crystal & space group & functional & volume per atom [Å3/atom] \\
\hline
In₃AlGa₂N₆ & P31m, no. 157 & PET-OMat-S (machine-learned potential) & 13.7 \\